The (1 0 0) surface of tetragonal Rb4IrO4 (I4/m) (4.1 Å thick film) was studied in LDA (remark: not the ground state), where its work function φ equals 1.1 eV.

Within r²SCAN, a neutral H interstitial in Sr2AgSn5 (I4mm) (32-atom cell) is found to have a DOS near E_F (about ±0.4 eV) of 0.365 states/eV per atom.